When Y2ZnIn3 in Cm (in the Ca2ZnIn3 lattice) is calculated with HSE06, the density of states within about 0.2 eV of the Fermi level is 0.451 states/eV per atom.

When CuF3 in P6322 (-3% (10-10) biaxial strain) is calculated with PBEsol+DMFT, the largest lasting moment of a d shell in the paramagnet is 1.783 μB and the largest instantaneous moment of a d shell is 1.833 μB.